LAK on r²SCAN geometries run on amorphous form of InGaZnO4, O atom (bonded to 2 In, 1 Ga and 1 Zn; 3.27 Å from the defect) at an O vacancy (charge 0; the missing O was bonded to 2 In and 1 Zn; nearest metals In at 1.8 Å, In at 1.8 Å, Zn at 2.9 Å, Zn at 3.4 Å and Ga at 3.6 Å) (remark: such values missed their lab check; a learned potential made the glass) finished: ¹⁷O C_Q = -3.31 MHz
r²SCAN+rVV10//rev-vdW-DF2 run on CH4 on Ir(111) with 7.8 preadsorbed CH3 per nm², lateral cell area: 1.03 nm² (remark: the same calculation in rev-vdW-DF2 missed its lab check on clean surfaces) finished: energy of adsorption (negative = exothermic) = -0.13 eV, adsorption energy difference from the bare surface (positive if weaker) = 0.05 eV
DD-r²SCAN run on monoclinic HfO2, carbon interstitial (C_i), spin state with total moment 0 μB for defect charge +4 and 1 μB for defect charge +3, metastable form of the defect at charge +3 (remark: one charge is never the lowest (negative U); such values missed their lab check) finished: optical ionization energy (vertical) for electron detrapping from charge +3 = 2.90 eV
r²SCAN run on tin at the coincidence-lattice interface of copper (111) with the titanium-terminated (111) face of TiN, 1 solute per 0.66 nm², 4:3 surface unit cell match, twist angle 30°, TiN strain -2.4% and -2.4% (remark: not checked against measurements; an idealized interface, with no sites tried inside the TiN; the conductor would break within itself first) finished: free-surface segregation energy of a solute from a substitutional site in bulk Cu to the Cu fracture surface (negative if bound) = -1.51 eV
ωB97M-V//ωB97X-D3(BJ) run on gas-phase dissociation CF3CF2CHF2⁻ (much stretched) → CHF2CFCF3 + F⁻, parent molecule: 1,1,1,2,2,3,3-heptafluoropropane (remark: not checked against measurements; the ion is at best metastable) finished: 0 K dissociation energy = 1.46 eV
GGA-PBEsol run on diffusion of the Co vacancy along the coincidence interface of Si-terminated CoSi2(111) with Ru(0001), matched at 7:13 surface cells, rotated by 5.2°, Ru strained by 2% and 2% (remark: the same calculation in r2SCAN missed its lab check; an idealized interface) finished: activation energy for migration along [-101] = 2.09 eV, activation energy for migration along [1-21] = 2.09 eV, minimum migration barrier over directions, relative to the bulk value = -0.47 eV, migration barrier in the easiest direction minus the bulk's, plus the segregation energy = -0.94 eV
r²SCAN run on non-crystalline In–Ga–Zn oxide with [In]:[Ga]:[Zn] = 1:3:6, Ga atom (bonded to 4 O; 2.88 Å from the defect) at interstitial H (charge +1; as a hydroxyl; nearest metals Zn at 2.4 Å, Zn at 2.5 Å, Zn at 2.7 Å, Ga at 2.9 Å and In at 2.9 Å) (remark: such values missed their lab check; a learned potential made the glass; the sign means little, as η is near 1) finished: ⁷¹Ga QCC (C_Q) = -16.7 MHz, EFG tensor asymmetry = 0.93
transition-state theory on ωB97M-V//r²SCAN+rVV10 run on dried non-crystalline SiO2 featuring exposed, strained Si sites and free OH groups at an areal density of 1.4 nm⁻², SiH3Cl adsorbed, slab cell with a surface area of 1.45 nm² (remark: not checked against measurements; one patch of a glass that a learned potential made; the slab has a lower form) finished: activation energy for molecular desorption from the Arrhenius equation at 250 °C = 0.42 eV, log10 k_des (k_des in s⁻¹) for desorption of the intact molecule at 150 °C = 10.7, log10 k_des (k_des in s⁻¹) for desorption of the intact molecule at 250 °C = 11.7, log10 k_des (k_des in s⁻¹) for desorption of the intact molecule at 350 °C = 12.3, log10 k_des (k_des in s⁻¹) for desorption of the intact molecule at 450 °C = 12.8
r²SCAN ΔSCF on r²SCAN+rVV10 geometries run on hydroxylated α-Al2O3(0001), with 15.3 bridging OH per nm², I atom (bonded to Hf; accepting 2 H bonds from O; one of 4 alike) of intact adsorbed HfI4, coverage 0.73 per nm² (remark: its lab check passed, but had no case like this) finished: I 3d5/2 BE (vs. E_vac of the adsorbate-free surface, one-point calibration to experiment) = 622.84 eV
HSE run on a Si dangling bond (backed by two O and one Si) near the interface of SiO2 on Si(110), 1.4 Å into the amorphous SiO2 from interface 1 (remark: one site in one model; this method missed its lab check) finished: thermodynamic transition level ε(+1/0) relative to the Si valence band maximum = 0.62 eV
r²SCAN run on amorphous In-Ga-Zn oxide (In:Ga:Zn = 4:1:1), O atom (bonded to 2 In and 1 Ga; 1.84 Å from the defect) at an O vacancy holding two H (charge +2; as one H on metal and a hydroxyl; the missing O was bonded to 3 In and 1 Ga; nearest metals In at 2.2 Å, In at 2.2 Å, In at 2.3 Å, Ga at 2.4 Å and In at 3.1 Å) (remark: not checked against measurements; a learned potential made the glass; without the cell's charged background, about 0.2 eV higher per unit of positive charge; with the core hole its sign may differ) finished: initial-state ΔBE(O 1s) vs. the O mean in the defect-free film = 0.37 eV, change in the atom's initial-state O 1s binding energy on introducing the defect = 0.32 eV
harmonic transition-state theory on RPBE//rev-vdW-DF2 run on the reaction ring-C6* → chain-C6* on Ru/Si-terminated CsCl-type RuSi(110), chain-C6: a chain of bare carbon atoms, ring-C6: a ring of bare carbon atoms (remark: the surface itself rearranges) finished: log₁₀ of the forward rate constant kf (s⁻¹) at 200 °C = -2.0, log₁₀ of the forward rate constant kf (s⁻¹) at 300 °C = 0.8, log₁₀ of the forward rate constant kf (s⁻¹) at 400 °C = 2.7